Calculated properties

1. Hf4Ta2O13 [P-1]: GGA-PBE magnetic moment per atom 0.00 μB/atom
2. SrLa3Al8 [R3m]: r²SCAN average volume per atom 22.6 A^3/atom